{"formula": "Ir", "sg": "Fm-3m", "case": "free-standing 3.11 nm thick (111) film, 14 atomic layers, with 7.8 N atoms/nm² adsorbed in an ordered layer on the top face", "xc": "r²SCAN", "remark": "the adsorbed layer is unstable against desorbing as molecules", "vertical distance of nitrogen above the slab's uppermost atom [angstrom]": 1.14, "closest contact distance from adsorbed nitrogen to any iridium atom [angstrom]": 1.92}